Simulation summary

Formula & Symmetry & System & Theory & Shortest H-V distance [Å] & Shortest H-N distance [Å] & Distance of H from the nearest ideal V site [Å] \\
\hline
V2N & P-31m & interstitial H, most stable site, H next to 6 V and 2 N & r²SCAN & 2.01 & 2.31 & 2.01 \\